Calculated properties

The (101) surface of Ni3InAl2 (space group P4/mmm) (11.1 Å film) was studied in GAM, where its E$_{vac}$ − E$_F$ equals 4.08 eV.
Within HSE, the (010) surface of LaSb2 (space group P21/c) (10.9 Å film) (remark: doubtful) is found to have an E$_{vac}$ − E$_F$ of 3.73 eV.